Calculated properties

At the RPBE on rescaled PBEsol geometries level, the S adatom on the (0001) surface of Ru in P6₃/mmc, #194 (unreconstructed, with the A step (close-packed, with a square microfacet), on the vicinal (01-19) surface with terraces 10.5 Å wide on average, between A and B steps in turn, one S per 8.1 Å of step, with S in the terrace's middle, in an fcc hollow, bonded to 3 Ru of the terrace) (remark: not checked against measurements) shows an E − E(most stable terrace site) of 0.11 eV.